Relaxed structures from a DFT study of atomic H adsorbed on Al/Sc-terminated Al3Sc(111) precovered with 2.5 Me-amd per nm²

They can include metastable forms and reference structures, such as a clean host or a free molecule. Learned potentials proposed many of the starting structures, and made any amorphous part.

A slab (Al84C20H46N10Sc28), relaxed in rev-vdW-DF2 with the first 56 atoms held:
188
Lattice="15.3199 0 0 -7.66 13.2674 0 0 0 25" pbc="T T F"
Sc 0 0 6
Al 7.66 0 6
Al 2.736 0.948 6
Al 10.396 0.948 6
Sc 5.471 1.895 6
Al 13.131 1.895 6
Al 0.547 2.843 6
Al 8.207 2.843 6
Al 3.283 3.791 6
Sc 10.943 3.791 6
Al -1.641 4.738 6
Al 6.019 4.738 6
Sc 1.094 5.686 6
Al 8.754 5.686 6
Al -3.83 6.634 6
Al 3.83 6.634 6
Al -1.094 7.581 6
Sc 6.566 7.581 6
Al 1.641 8.529 6
Al 9.301 8.529 6
Sc -3.283 9.477 6
Al 4.377 9.477 6
Al -0.547 10.424 6
Al 7.113 10.424 6
Al -5.471 11.372 6
Sc 2.189 11.372 6
Al -2.736 12.32 6
Al 4.924 12.32 6
Al 6.019 0.316 8.364
Al 13.678 0.316 8.364
Al 1.094 1.264 8.364
Sc 8.754 1.264 8.364
Al 3.83 2.211 8.364
Al 11.49 2.211 8.364
Sc -1.094 3.159 8.364
Al 6.566 3.159 8.364
Al 1.641 4.107 8.364
Al 9.301 4.107 8.364
Sc 4.377 5.054 8.364
Al 12.037 5.054 8.364
Al -0.547 6.002 8.364
Al 7.113 6.002 8.364
Al 2.189 6.95 8.364
Sc 9.848 6.95 8.364
Al -2.736 7.897 8.364
Al 4.924 7.897 8.364
Sc 0 8.845 8.364
Al 7.66 8.845 8.364
Al -4.924 9.793 8.364
Al 2.736 9.793 8.364
Al -2.189 10.74 8.364
Sc 5.471 10.74 8.364
Al 0.547 11.688 8.364
Al 8.207 11.688 8.364
Sc -4.377 12.636 8.364
Al 3.283 12.636 8.364
Al 4.346 0.625 10.679
Al -0.565 1.587 10.712
Al 7.098 1.565 10.692
Al 4.919 3.535 10.716
Al 12.539 3.463 10.717
Al 2.742 5.381 10.719
Sc -2.14 6.327 10.707
Al 8.172 7.266 10.745
Al -4.337 8.199 10.735
Sc 3.329 8.231 10.729
Al -1.639 9.17 10.737
Al 1.089 10.114 10.733
Al 3.799 11.092 10.747
Al 6.569 12.035 10.718
Al 1.591 12.945 10.747
Al -5.988 12.951 10.749
Sc 2.179 2.534 10.755
Al 9.797 2.477 10.823
Al -0.031 4.385 10.809
Sc 7.679 4.433 10.753
Al 10.38 5.424 10.797
Al 5.496 6.307 10.789
Al 0.549 7.32 10.793
Sc 8.747 10.09 10.788
Al -3.858 11.057 10.77
Sc -1.145 11.996 10.834
Sc 12.004 0.612 10.868
Al 6.012 9.231 10.883
Sc 5.42 1.888 12.936
Sc 0.062 0.061 13.027
Al 3.841 6.507 13.037
Al -3.755 6.649 13.041
Al 9.403 8.315 13.016
Al 1.698 8.62 13.014
Al 7.636 0.096 13.13
Al 13.259 1.963 13.051
Al 8.02 2.807 13.097
Al 3.407 3.8 13.055
Al -1.779 4.687 13.084
Sc 1.106 5.692 13.128
Al -0.517 10.266 13.096
Al -5.45 11.431 13.119
Al 2.811 0.91 13.183
Sc 10.833 3.805 13.164
Sc 6.54 7.668 13.241
Sc -3.274 9.49 13.237
Al 4.379 9.616 13.187
Sc 2.165 11.427 13.231
Al 10.292 0.964 13.29
Al 0.503 2.856 13.258
Al 5.985 4.754 13.27
Al -1.081 7.585 13.291
Al 7.115 10.568 13.268
Al 8.635 5.701 13.383
Al 4.965 12.337 13.473
Al -2.736 12.36 13.525
H 1.205 1.315 14.136
N 10.365 2.302 14.719
N 0.583 4.184 14.68
N -0.252 6.509 14.704
C 9.139 3.163 14.818
N 9.504 4.613 14.765
C -0.632 5.062 14.787
N 4.945 8.738 14.96
N 7.182 9.402 14.967
H 2.89 8.442 15.247
H 9.138 10.14 15.227
N -3.112 9.894 15.441
N 2.623 11.597 15.416
N 4.825 12.314 15.438
H 0.564 11.204 15.495
N -2.568 12.147 15.461
H 5.251 0.963 15.573
H -3.744 7.905 15.551
C 6.136 8.813 15.594
H 6.707 13.224 15.558
H 12.06 1.551 15.704
H 2.221 3.284 15.65
H 0.354 8.245 15.721
H 10.077 6.347 15.794
C 3.827 8.255 15.787
C 8.398 9.552 15.786
H 7.982 1.729 15.947
C 1.313 3.853 15.911
C 0.223 7.169 15.927
C 11.103 2.034 15.956
C 8.258 2.793 16.007
H 7.332 3.39 16.004
H -1.802 3.675 15.964
C -1.496 4.731 15.999
C 9.826 5.299 16.022
H -2.402 5.357 16.001
H 3.888 7.172 15.992
H 8.861 8.581 16.025
C -2.766 10.99 16.113
C 3.732 11.889 16.095
C 5.336 0.091 16.241
C -3.363 8.686 16.225
C 1.42 11.28 16.187
C 6 12.689 16.216
H 1.195 6.78 16.28
H 11.332 2.951 16.52
H 1.641 4.746 16.47
H 10.547 1.351 16.628
H 0.71 3.223 16.593
H 10.69 4.864 16.552
H 6.539 11.818 16.634
H 6.35 0.118 16.683
H 8.965 5.305 16.718
H -2.447 8.28 16.694
H 3.778 8.81 16.739
H 8.177 10.094 16.722
H 1.489 10.31 16.718
H -0.5 7.073 16.758
H 1.17 12.069 16.92
H 13.42 0.111 17.045
H 4.593 0.234 17.045
H 8.772 2.959 16.973
H -0.965 4.895 16.956
C 6.294 8.238 16.98
H -4.119 8.842 17.018
H 5.635 7.376 17.128
H 7.321 7.91 17.165
C -2.588 10.945 17.615
C 3.79 11.758 17.601
H 6.038 8.992 17.746
H -2.197 9.972 17.936
H 4.765 11.37 17.924
H 3.01 11.093 17.986
H -1.903 11.723 17.966
H -3.553 11.095 18.128
H 3.66 12.741 18.084

A slab (Al84C20H46N10Sc28), relaxed in rev-vdW-DF2 with the first 56 atoms held:
188
Lattice="15.3199 0 0 -7.66 13.2674 0 0 0 25" pbc="T T F"
Sc 0 0 6
Al 7.66 0 6
Al 2.736 0.948 6
Al 10.396 0.948 6
Sc 5.471 1.895 6
Al 13.131 1.895 6
Al 0.547 2.843 6
Al 8.207 2.843 6
Al 3.283 3.791 6
Sc 10.943 3.791 6
Al -1.641 4.738 6
Al 6.019 4.738 6
Sc 1.094 5.686 6
Al 8.754 5.686 6
Al -3.83 6.634 6
Al 3.83 6.634 6
Al -1.094 7.581 6
Sc 6.566 7.581 6
Al 1.641 8.529 6
Al 9.301 8.529 6
Sc -3.283 9.477 6
Al 4.377 9.477 6
Al -0.547 10.424 6
Al 7.113 10.424 6
Al -5.471 11.372 6
Sc 2.189 11.372 6
Al -2.736 12.32 6
Al 4.924 12.32 6
Al 6.019 0.316 8.364
Al 13.678 0.316 8.364
Al 1.094 1.264 8.364
Sc 8.754 1.264 8.364
Al 3.83 2.211 8.364
Al 11.49 2.211 8.364
Sc -1.094 3.159 8.364
Al 6.566 3.159 8.364
Al 1.641 4.107 8.364
Al 9.301 4.107 8.364
Sc 4.377 5.054 8.364
Al 12.037 5.054 8.364
Al -0.547 6.002 8.364
Al 7.113 6.002 8.364
Al 2.189 6.95 8.364
Sc 9.848 6.95 8.364
Al -2.736 7.897 8.364
Al 4.924 7.897 8.364
Sc 0 8.845 8.364
Al 7.66 8.845 8.364
Al -4.924 9.793 8.364
Al 2.736 9.793 8.364
Al -2.189 10.74 8.364
Sc 5.471 10.74 8.364
Al 0.547 11.688 8.364
Al 8.207 11.688 8.364
Sc -4.377 12.636 8.364
Al 3.283 12.636 8.364
Al 4.416 0.619 10.739
Sc 12.076 0.656 10.713
Al 7.114 1.594 10.737
Al 9.842 2.534 10.734
Al 12.551 3.509 10.749
Al -0.011 4.436 10.708
Al 2.769 5.375 10.736
Al 10.346 5.366 10.746
Al 5.418 6.309 10.709
Al 0.529 7.266 10.692
Al 8.19 7.262 10.697
Al -1.683 9.148 10.711
Al 6.008 9.21 10.697
Al 3.834 11.069 10.72
Sc -1.035 12.009 10.708
Al -6.042 12.963 10.741
Sc 2.181 2.521 10.795
Al 4.898 3.478 10.767
Sc 7.607 4.422 10.842
Al -4.431 8.167 10.829
Sc 3.272 8.221 10.76
Al 1.067 10.045 10.828
Sc 8.771 10.134 10.764
Al -3.829 11.106 10.788
Al 6.586 12.001 10.791
Al 1.643 13.007 10.796
Al -0.552 1.633 10.876
Sc -2.22 6.296 10.885
Sc 6.51 7.598 12.941
Al 2.85 0.766 13.021
Al 10.456 1.039 13.014
Sc 1.132 5.716 12.974
Al 4.903 12.224 13.009
Al -2.658 12.342 13.028
Al 8.236 2.687 13.097
Al 3.301 3.888 13.118
Al 8.73 5.802 13.121
Al -0.931 7.651 13.054
Al 9.116 8.514 13.104
Al 4.513 9.52 13.069
Al -0.653 10.371 13.079
Sc 2.189 11.369 13.134
Sc -0.009 0.047 13.232
Sc 5.484 1.923 13.246
Al 13.142 2.021 13.203
Sc 10.917 3.85 13.232
Sc -3.352 9.487 13.155
Al 7.069 10.428 13.211
Al 7.681 0.007 13.278
Al 0.53 2.967 13.284
Al 3.832 6.655 13.267
Al 11.386 6.66 13.299
Al -5.502 11.402 13.297
Al 1.653 8.471 13.374
Al -1.606 4.751 13.477
Al 5.998 4.81 13.494
H 7.989 11.64 14.31
N -3.859 8.009 14.719
N 1.705 9.897 14.716
N -4.729 10.324 14.728
N 0.842 12.214 14.71
C -5.088 8.871 14.811
C 0.48 10.764 14.794
N 13.687 1.149 14.974
N 0.607 1.814 14.977
H 11.633 0.877 15.286
H 2.547 2.582 15.256
N 5.612 2.356 15.44
N 11.367 4.022 15.416
N 6.15 4.61 15.435
N -1.751 4.735 15.441
H 5.398 0.276 15.539
H 9.305 3.636 15.485
H 6.824 6.587 15.509
C -0.43 1.192 15.588
H 0.144 5.618 15.559
H 9.058 0.702 15.72
H -2.171 7.246 15.709
H 3.33 9.011 15.717
H -4.096 12.058 15.728
C 12.576 0.657 15.805
C 1.82 1.962 15.799
C 1.279 12.895 15.936
H 2.305 0.995 16.012
H 9.098 7.456 15.99
C -3.124 7.739 15.958
C 9.367 8.524 16.019
H 8.435 9.112 16.011
H -0.688 9.365 15.959
C 2.448 9.629 15.956
C -0.404 10.427 15.99
C -4.403 11.028 15.975
H -1.323 11.035 15.968
H 4.956 12.835 15.979
C 5.861 3.483 16.105
C 12.475 4.312 16.097
C 5.449 1.134 16.228
C 10.158 3.715 16.181
C -0.572 5.097 16.219
C 6.42 5.827 16.197
H 2.248 12.524 16.316
H 2.817 10.547 16.444
H -2.885 8.656 16.519
H -3.573 10.565 16.535
H -0.047 4.22 16.642
H -3.686 7.064 16.633
H 10.221 2.749 16.72
H 5.512 6.252 16.662
H 1.84 9.068 16.69
H -5.278 11.091 16.651
H 0.537 12.798 16.749
H 4.517 1.127 16.825
H 12.553 1.183 16.775
H 1.589 2.471 16.751
C -0.251 0.555 16.944
H 6.3 0.952 16.909
H 9.905 4.511 16.906
H 7.185 5.675 16.979
H -0.804 5.793 17.044
H 9.885 8.717 16.977
H 0.104 10.612 16.955
H 0.778 0.214 17.095
H 6.747 12.959 17.066
C 5.845 3.52 17.617
C 12.533 4.179 17.602
H -0.487 1.275 17.748
H -1.823 3.76 17.92
H 5.269 2.692 18.042
H 6.872 3.453 18.016
H 11.733 3.541 17.991
H 5.416 4.461 17.983
H -2.881 5.167 18.086

A slab (Al84C20H46N10Sc28), relaxed in rev-vdW-DF2 with the first 56 atoms held:
188
Lattice="15.3199 0 0 -7.66 13.2674 0 0 0 25" pbc="T T F"
Sc 0 0 6
Al 7.66 0 6
Al 2.736 0.948 6
Al 10.396 0.948 6
Sc 5.471 1.895 6
Al 13.131 1.895 6
Al 0.547 2.843 6
Al 8.207 2.843 6
Al 3.283 3.791 6
Sc 10.943 3.791 6
Al -1.641 4.738 6
Al 6.019 4.738 6
Sc 1.094 5.686 6
Al 8.754 5.686 6
Al -3.83 6.634 6
Al 3.83 6.634 6
Al -1.094 7.581 6
Sc 6.566 7.581 6
Al 1.641 8.529 6
Al 9.301 8.529 6
Sc -3.283 9.477 6
Al 4.377 9.477 6
Al -0.547 10.424 6
Al 7.113 10.424 6
Al -5.471 11.372 6
Sc 2.189 11.372 6
Al -2.736 12.32 6
Al 4.924 12.32 6
Al 6.019 0.316 8.364
Al 13.678 0.316 8.364
Al 1.094 1.264 8.364
Sc 8.754 1.264 8.364
Al 3.83 2.211 8.364
Al 11.49 2.211 8.364
Sc -1.094 3.159 8.364
Al 6.566 3.159 8.364
Al 1.641 4.107 8.364
Al 9.301 4.107 8.364
Sc 4.377 5.054 8.364
Al 12.037 5.054 8.364
Al -0.547 6.002 8.364
Al 7.113 6.002 8.364
Al 2.189 6.95 8.364
Sc 9.848 6.95 8.364
Al -2.736 7.897 8.364
Al 4.924 7.897 8.364
Sc 0 8.845 8.364
Al 7.66 8.845 8.364
Al -4.924 9.793 8.364
Al 2.736 9.793 8.364
Al -2.189 10.74 8.364
Sc 5.471 10.74 8.364
Al 0.547 11.688 8.364
Al 8.207 11.688 8.364
Sc -4.377 12.636 8.364
Al 3.283 12.636 8.364
Al -0.552 1.639 10.717
Al 7.068 1.568 10.716
Al 12.591 3.485 10.719
Sc 7.708 4.432 10.707
Al 2.702 5.369 10.746
Sc -2.142 6.335 10.728
Al 5.511 6.304 10.735
Al 8.211 7.275 10.738
Al -4.382 8.218 10.733
Al -1.673 9.196 10.747
Al 1.098 10.14 10.718
Al -3.88 11.049 10.746
Al 3.861 11.055 10.749
Al 6.534 11.996 10.68
Al -6.034 12.938 10.692
Al 1.623 12.959 10.711
Al 4.324 0.582 10.824
Sc 12.028 0.639 10.754
Sc 2.208 2.537 10.754
Al 9.818 2.49 10.809
Al 4.908 3.528 10.795
Al 0.026 4.412 10.789
Al 10.399 5.423 10.792
Sc 3.276 8.193 10.79
Al 5.991 9.16 10.77
Sc 8.704 10.1 10.835
Al 0.541 7.335 10.883
Sc -1.128 11.984 10.868
Sc 7.608 13.259 12.938
Al 7.788 0.067 13.05
Al -1.63 4.612 13.038
Al 6.089 4.752 13.036
Al 3.933 6.42 13.021
Al -3.773 6.725 13.014
Sc 2.251 11.432 13.027
Al 2.546 0.913 13.104
Al 13.255 1.905 13.054
Al 8.069 2.791 13.084
Sc 10.957 3.797 13.127
Al 9.329 8.37 13.101
Al 4.398 9.536 13.115
Al -5.492 11.47 13.123
Sc 5.362 1.909 13.162
Sc 1.069 5.772 13.241
Sc 6.577 7.591 13.242
Al -1.094 7.72 13.188
Sc -3.306 9.533 13.23
Al 4.998 12.282 13.183
Al 10.352 0.96 13.258
Al 0.513 2.858 13.273
Al 8.775 5.688 13.281
Al 1.641 8.672 13.267
Al -2.839 12.338 13.29
Al 3.164 3.806 13.384
Al -0.507 10.442 13.472
Al 7.116 10.458 13.511
H 3.392 12.688 14.136
N 4.897 0.408 14.719
N 10.432 2.289 14.678
N 9.593 4.613 14.702
C 3.672 1.27 14.822
N 4.038 2.721 14.764
C 9.215 3.166 14.786
N -0.531 6.844 14.961
N 1.707 7.508 14.966
H -2.586 6.545 15.248
H 3.661 8.248 15.226
N 6.707 8.003 15.445
N -2.848 9.705 15.415
N -0.645 10.418 15.437
H 6.464 5.926 15.535
H -4.91 9.322 15.494
N 7.255 10.256 15.451
H 7.906 12.24 15.531
H 12.072 1.39 15.647
C 0.66 6.919 15.593
H 1.238 11.325 15.557
H 10.196 6.352 15.716
H -1.065 12.924 15.7
H 4.649 4.451 15.779
C -1.648 6.36 15.788
C 2.922 7.659 15.785
C 11.165 1.961 15.909
C 10.057 5.277 15.926
C 5.639 0.14 15.954
C 2.798 0.905 16.018
H 1.868 1.496 16.015
H 8.055 1.775 15.967
C 8.356 2.833 16.001
C 4.369 3.412 16.016
H 7.446 3.454 16.004
H -1.586 5.277 15.994
H 3.386 6.687 16.021
H -5.13 13.106 15.972
C 6.968 9.125 16.116
C -1.739 9.995 16.093
C 6.539 6.778 16.229
C -4.052 9.393 16.184
C 0.53 10.792 16.215
C 7.527 11.467 16.219
H 11.024 4.886 16.292
H 5.872 1.057 16.518
H 11.495 2.855 16.464
H 10.564 1.334 16.594
H 5.218 2.96 16.555
H 1.068 9.921 16.633
H -2.576 12.725 16.629
H 3.505 3.445 16.708
H 9.324 5.19 16.749
H -1.699 6.916 16.739
H 2.701 8.199 16.722
H -3.987 8.423 16.714
H 6.623 11.876 16.708
H 5.616 6.781 16.839
H 7.397 6.579 16.896
H -4.3 10.183 16.918
H 3.316 1.085 16.98
H 8.888 3.001 16.957
C 0.82 6.343 16.979
H 8.308 11.317 16.985
H 0.291 11.483 17.043
H 0.16 5.483 17.129
H 1.847 6.014 17.163
C 6.971 9.155 17.628
C -1.681 9.864 17.599
H 0.567 7.098 17.746
H -0.706 9.476 17.923
H 8.007 9.126 18.011
H -2.462 9.2 17.984
H 6.516 10.081 18.002
H 6.433 8.308 18.061
H -1.811 10.848 18.082

A slab (Al84C20H46N10Sc28), relaxed in rev-vdW-DF2 with the first 56 atoms held:
188
Lattice="15.3199 0 0 -7.66 13.2674 0 0 0 25" pbc="T T F"
Sc 0 0 6
Al 7.66 0 6
Al 2.736 0.948 6
Al 10.396 0.948 6
Sc 5.471 1.895 6
Al 13.131 1.895 6
Al 0.547 2.843 6
Al 8.207 2.843 6
Al 3.283 3.791 6
Sc 10.943 3.791 6
Al -1.641 4.738 6
Al 6.019 4.738 6
Sc 1.094 5.686 6
Al 8.754 5.686 6
Al -3.83 6.634 6
Al 3.83 6.634 6
Al -1.094 7.581 6
Sc 6.566 7.581 6
Al 1.641 8.529 6
Al 9.301 8.529 6
Sc -3.283 9.477 6
Al 4.377 9.477 6
Al -0.547 10.424 6
Al 7.113 10.424 6
Al -5.471 11.372 6
Sc 2.189 11.372 6
Al -2.736 12.32 6
Al 4.924 12.32 6
Al 6.019 0.316 8.364
Al 13.678 0.316 8.364
Al 1.094 1.264 8.364
Sc 8.754 1.264 8.364
Al 3.83 2.211 8.364
Al 11.49 2.211 8.364
Sc -1.094 3.159 8.364
Al 6.566 3.159 8.364
Al 1.641 4.107 8.364
Al 9.301 4.107 8.364
Sc 4.377 5.054 8.364
Al 12.037 5.054 8.364
Al -0.547 6.002 8.364
Al 7.113 6.002 8.364
Al 2.189 6.95 8.364
Sc 9.848 6.95 8.364
Al -2.736 7.897 8.364
Al 4.924 7.897 8.364
Sc 0 8.845 8.364
Al 7.66 8.845 8.364
Al -4.924 9.793 8.364
Al 2.736 9.793 8.364
Al -2.189 10.74 8.364
Sc 5.471 10.74 8.364
Al 0.547 11.688 8.364
Al 8.207 11.688 8.364
Sc -4.377 12.636 8.364
Al 3.283 12.636 8.364
Al 4.32 0.612 10.722
Al -0.543 1.562 10.73
Al 7.089 1.576 10.675
Sc 2.189 2.549 10.73
Al 4.933 3.538 10.708
Al 12.546 3.465 10.714
Al 2.747 5.387 10.71
Sc -2.131 6.326 10.721
Al 8.181 7.261 10.746
Al -4.343 8.194 10.733
Sc 3.326 8.233 10.719
Al -1.659 9.175 10.717
Al 1.063 10.102 10.727
Al 3.798 11.093 10.707
Al 1.589 12.965 10.735
Al 9.808 2.472 10.83
Al -0.031 4.355 10.834
Sc 7.691 4.43 10.757
Al 10.39 5.425 10.799
Al 5.505 6.315 10.784
Al 0.553 7.312 10.793
Sc 8.743 10.085 10.791
Al -3.861 11.056 10.765
Sc -1.148 12.002 10.836
Al 6.56 12.027 10.767
Al -6.025 12.966 10.769
Sc 12.027 0.618 10.86
Al 6.006 9.22 10.879
Sc 5.454 1.896 12.94
Al 13.272 2.004 13.019
Al 3.44 3.823 13.05
Al 3.845 6.515 13.006
Al -3.747 6.656 13.047
Al 9.408 8.313 13.033
Al 1.714 8.618 13.024
Sc 2.122 11.411 13.026
Al 7.67 0.097 13.148
Al 8.051 2.808 13.107
Al -1.754 4.694 13.102
Sc 1.112 5.696 13.123
Al -5.432 11.452 13.062
Sc 0.019 0.02 13.247
Al 2.78 0.982 13.157
Sc 10.845 3.796 13.165
Sc 6.532 7.659 13.244
Sc -3.261 9.502 13.24
Al 4.336 9.616 13.23
Al -0.503 10.286 13.172
Al 7.079 10.518 13.211
Al 0.572 2.825 13.311
Al 6.007 4.758 13.27
Al -1.06 7.596 13.296
Al 10.337 0.916 13.367
Al 8.651 5.705 13.384
Al 4.887 12.296 13.505
Al -2.751 12.369 13.48
H 0.422 11.627 14.103
N 10.402 2.318 14.742
N 0.635 4.211 14.693
N -0.229 6.526 14.714
C 9.176 3.18 14.828
N 9.539 4.632 14.768
C -0.589 5.076 14.799
N 4.97 8.666 14.962
N 7.168 9.445 14.951
H 2.948 8.172 15.231
H 9.071 10.312 15.194
N -3.208 9.952 15.438
N -2.723 12.219 15.431
H 5.609 0.93 15.515
H 3.259 11.29 15.547
N 5.063 12.345 15.463
N 7.266 13.077 15.452
H 1.66 0.215 15.561
H -3.317 7.865 15.562
C 6.157 8.82 15.594
H 12.081 1.537 15.738
H 2.239 3.26 15.67
H 0.383 8.268 15.723
H 10.14 6.367 15.781
C 3.89 8.102 15.79
C 8.37 9.685 15.764
C 1.433 3.976 15.905
C 0.185 7.207 15.95
H 8.017 1.756 15.977
C 11.169 2.109 15.974
C 8.287 2.823 16.016
H 7.358 3.415 15.996
H -1.701 3.662 15.993
C -1.446 4.732 16.012
H -2.381 5.315 15.999
C 9.843 5.333 16.022
H 4.055 7.038 16.032
H 8.894 8.748 16.018
C -3.021 11.094 16.099
C 6.171 12.731 16.125
C 0.799 0.122 16.241
C 5.171 0.177 16.19
C -3.343 8.734 16.237
C 3.938 11.827 16.235
H 1.919 4.89 16.289
H 11.486 3.053 16.443
H 1.104 6.783 16.39
H 4.242 0.611 16.605
H 10.671 4.877 16.59
H 10.592 1.538 16.726
H 0.828 3.541 16.722
H 8.96 5.384 16.689
H -0.605 7.175 16.723
H 3.766 8.68 16.722
H 8.114 10.227 16.69
H 3.349 12.619 16.729
H 0.712 1.082 16.784
H -4.3 8.683 16.792
H 5.895 0.033 17.011
H 8.793 3.012 16.981
H -0.93 4.941 16.968
C 6.355 8.295 16.995
H -2.517 8.61 16.96
H 4.25 11.095 17.001
H -6.613 12.595 16.971
H 5.702 7.442 17.202
H 7.389 7.975 17.158
C -3.135 11.151 17.607
C 6.146 12.769 17.638
H 6.127 9.082 17.737
H -3.595 12.093 17.93
H 14.488 0.266 18.028
H -3.733 10.323 18.002
H 5.139 12.986 18.015
H -2.138 11.096 18.077
H 6.457 11.802 18.07

A slab (Al84C20H45N10Sc28), relaxed in rev-vdW-DF2 with the first 56 atoms held:
187
Lattice="15.3199 0 0 -7.66 13.2674 0 0 0 25" pbc="T T F"
Sc 0 0 6
Al 7.66 0 6
Al 2.736 0.948 6
Al 10.396 0.948 6
Sc 5.471 1.895 6
Al 13.131 1.895 6
Al 0.547 2.843 6
Al 8.207 2.843 6
Al 3.283 3.791 6
Sc 10.943 3.791 6
Al -1.641 4.738 6
Al 6.019 4.738 6
Sc 1.094 5.686 6
Al 8.754 5.686 6
Al -3.83 6.634 6
Al 3.83 6.634 6
Al -1.094 7.581 6
Sc 6.566 7.581 6
Al 1.641 8.529 6
Al 9.301 8.529 6
Sc -3.283 9.477 6
Al 4.377 9.477 6
Al -0.547 10.424 6
Al 7.113 10.424 6
Al -5.471 11.372 6
Sc 2.189 11.372 6
Al -2.736 12.32 6
Al 4.924 12.32 6
Al 6.019 0.316 8.364
Al 13.678 0.316 8.364
Al 1.094 1.264 8.364
Sc 8.754 1.264 8.364
Al 3.83 2.211 8.364
Al 11.49 2.211 8.364
Sc -1.094 3.159 8.364
Al 6.566 3.159 8.364
Al 1.641 4.107 8.364
Al 9.301 4.107 8.364
Sc 4.377 5.054 8.364
Al 12.037 5.054 8.364
Al -0.547 6.002 8.364
Al 7.113 6.002 8.364
Al 2.189 6.95 8.364
Sc 9.848 6.95 8.364
Al -2.736 7.897 8.364
Al 4.924 7.897 8.364
Sc 0 8.845 8.364
Al 7.66 8.845 8.364
Al -4.924 9.793 8.364
Al 2.736 9.793 8.364
Al -2.189 10.74 8.364
Sc 5.471 10.74 8.364
Al 0.547 11.688 8.364
Al 8.207 11.688 8.364
Sc -4.377 12.636 8.364
Al 3.283 12.636 8.364
Al 4.42 0.621 10.736
Sc 12.08 0.65 10.726
Al 7.115 1.591 10.737
Al 9.841 2.532 10.733
Al 12.552 3.511 10.745
Al -0.011 4.436 10.709
Al 2.767 5.374 10.734
Al 10.346 5.364 10.745
Al 5.418 6.307 10.712
Al 0.529 7.27 10.693
Al 8.19 7.255 10.692
Al -1.687 9.15 10.715
Al 6.017 9.223 10.712
Al 3.838 11.068 10.721
Sc -1.039 12.007 10.712
Al -6.05 12.956 10.744
Sc 2.182 2.514 10.8
Al 4.896 3.475 10.766
Sc 7.605 4.419 10.841
Al -4.428 8.162 10.827
Sc 3.274 8.222 10.757
Al 1.065 10.044 10.833
Sc 8.777 10.122 10.752
Al -3.841 11.113 10.798
Al 6.593 11.998 10.789
Al 1.645 13.004 10.795
Al -0.554 1.647 10.878
Sc -2.217 6.299 10.877
Sc 6.518 7.591 12.938
Al 2.843 0.734 13.021
Al 10.451 1.041 13.011
Sc 1.131 5.725 12.973
Al 4.937 12.207 13.035
Al -2.657 12.339 13.038
Al 8.232 2.685 13.098
Al 3.297 3.897 13.115
Al 8.731 5.794 13.12
Al -0.935 7.657 13.051
Al 9.122 8.5 13.102
Al 4.524 9.513 13.063
Al -0.661 10.371 13.09
Sc 2.2 11.373 13.134
Sc -0.021 0.092 13.241
Sc 5.477 1.92 13.243
Al 13.128 2.037 13.186
Sc 10.912 3.849 13.232
Sc -3.377 9.493 13.16
Al 7.679 0.007 13.28
Al 0.539 2.99 13.267
Al 3.837 6.659 13.26
Al 11.388 6.654 13.292
Al 7.093 10.454 13.266
Al 1.653 8.478 13.366
Al -5.576 11.393 13.379
Al -1.609 4.756 13.481
Al 5.998 4.806 13.493
N -3.849 7.993 14.716
N 1.71 9.899 14.712
N 0.848 12.216 14.708
C -5.073 8.857 14.82
N -4.704 10.307 14.761
C 0.485 10.766 14.795
N 13.691 1.163 14.961
N 0.611 1.817 14.961
H 2.567 2.554 15.21
H 11.635 0.875 15.252
N 5.596 2.352 15.439
N 11.358 4.029 15.417
N 6.143 4.605 15.434
N -1.756 4.731 15.445
H 5.364 0.275 15.538
H 9.295 3.652 15.486
H 6.811 6.584 15.511
C -0.437 1.237 15.593
H 0.143 5.604 15.565
H 9.073 0.703 15.714
H -2.15 7.24 15.694
H 3.338 9.01 15.707
C 12.573 0.684 15.791
C 1.827 1.973 15.776
H -4.093 12.037 15.777
C -3.102 7.731 15.95
C 2.456 9.628 15.949
C 1.286 12.897 15.933
H 2.288 1.003 16.024
H 9.106 7.426 15.972
C 9.374 8.494 16.017
H 8.444 9.085 16.013
H -0.675 9.368 15.97
C -0.392 10.431 15.998
C -4.382 11 16.015
H -1.31 11.038 15.98
H 4.97 12.869 15.997
C 5.851 3.479 16.104
C 12.466 4.316 16.099
C 5.431 1.131 16.227
C 10.148 3.727 16.182
C -0.578 5.094 16.226
C 6.412 5.821 16.198
H 2.251 12.522 16.318
H 2.827 10.544 16.439
H -2.861 8.652 16.504
H -3.656 7.058 16.633
H -3.542 10.544 16.564
H 12.527 1.24 16.742
H 1.609 2.525 16.708
H 10.207 2.76 16.72
H -0.06 4.218 16.658
H 5.503 6.242 16.666
H 1.85 9.065 16.684
H -5.254 11.041 16.697
H 0.541 12.808 16.745
H 4.505 1.13 16.834
H 6.287 0.939 16.899
H 9.898 4.524 16.907
C -0.279 0.668 16.982
H 7.178 5.669 16.978
H -0.811 5.798 17.044
H 9.892 8.674 16.978
H 0.122 10.618 16.959
H 6.723 13.073 17.133
H 0.749 0.344 17.17
C 5.838 3.519 17.616
C 12.517 4.19 17.606
H -0.538 1.425 17.744
H -1.834 3.79 17.933
H 5.301 2.671 18.048
H 6.869 3.5 18.011
H 11.726 3.538 17.991
H 5.372 4.444 17.978
H -2.92 5.177 18.084
